We ran PET-OMat-S (machine-learned potential) on CrHf2CN2 in P3m1 (remark: without LO-TO splitting) and found that its highest phonon wavenumber at q = 0 (without LO–TO splitting) is 631 1/cm.

We ran GGA-PBEsol on B3N2P in P3m1 (remark: without LO-TO splitting) and found that its highest phonon wavenumber at q = 0 (without LO–TO splitting) is 1051 1/cm.

We ran SevenNet-0 (machine-learned potential) on PbCdSeTe in R3m (remark: without LO-TO splitting) and found that its highest phonon wavenumber at q = 0 (without LO–TO splitting) is 131 1/cm.

We ran SevenNet-l3i5+D3(BJ) (machine-learned potential) on In3PAs2 in C2 (remark: without LO-TO splitting) and found that its highest phonon wavenumber at q = 0 (without LO–TO splitting) is 315 1/cm.